According to PBEsol, the band of the O-H stretch of weakly hydrogen-bonded OH bonded to Si (the higher in wavenumber of 2 such; 3 modes per cell) at the reacting site before the step O-H* + HfBr4 → O-HfBr3* + HBr on α-cristobalite SiO₂(101) surface with 4.9 single silanol groups per nm² (simulation cell of 1.6 nm²) has a mean bond distance of the stretching bonds of 0.979 Å.